First-principles data

At the ωB97M-V//r²SCAN+rVV10 level, the reaction O-Mn(EtCp)* + H2O → O-Mn(OH)* + EtCpH (co-reactant's ligand exchange; following O-H* + Mn(EtCp)2 → O-Mn(EtCp)* + EtCpH; the grafted Mn is bonded to one O and one OH of the surface) on low-cristobalite SiO2(101) with 4.9 single silanol groups per square nanometre (periodic surface cell, 1.63 nm²) (remark: not checked against measurements) shows an adsorption energy before reaction (negative if bound) of -0.80 eV, a reaction energy (from the separated reactants to the separated products) of 0.20 eV, a reaction energy (from the separated reactants to the adsorbed products, before desorption) of -0.63 eV and a desorption energy of the gaseous product of 0.83 eV. According to rev-vdW-DF2//r²SCAN+rVV10, the etch step CF3I(g) → CF3 (on 1 Si) + I (on 1 Si) (CF3I breaking its C-I bond) on buckled-dimer p(2×2) phase of the pristine Si(100) surface (supercell cross-section 1.18 nm²) (remark: not checked against measurements) has an adsorption energy before reaction (negative if bound) of -0.73 eV, a reaction energy (from the separated reactants to the product) of -2.98 eV and an energy of the same dissociation (from the separated reactants to its lowest product found, which may be bonded otherwise than in the equation) of -3.33 eV.